Computed values

Task: estimate the r²SCAN+rVV10 result for Rb3Sc3HfSe8 in R-3m, rhombohedral.
Answer: nearest neighbours (Hf–Se) 2.69 Å, nearest neighbours (Sc–Se) 2.71 Å and nearest neighbours (Rb–Se) 3.37 Å

Q: What does r²SCAN+rVV10 give for C14H26N2O12Zn in P-1, triclinic?
A: The nearest neighbours (H–O) is 0.98 Å, the nearest neighbours (H–C) is 1.08 Å, the nearest neighbours (C–O) is 1.26 Å, the nearest neighbours (C–C) is 1.33 Å, the nearest neighbours (N–C) is 1.34 Å and the nearest neighbours (Zn–O) is 2.08 Å.

Task: estimate the r²SCAN+rVV10 result for C16H13N3O4 in P-1, triclinic.
Answer: nearest neighbours (H–N) 1.01 Å, nearest neighbours (C–H) 1.08 Å, nearest neighbours (C–N) 1.16 Å, nearest neighbours (C–O) 1.23 Å, nearest neighbours (O–N) 1.23 Å and nearest neighbours (C–C) 1.35 Å

Task: estimate the r²SCAN+rVV10 result for CdPSe2S in C2/m.
Answer: nearest neighbours (P–S) 2.02 Å, nearest neighbours (P–Se) 2.19 Å and nearest neighbours (Cd–S) 2.75 Å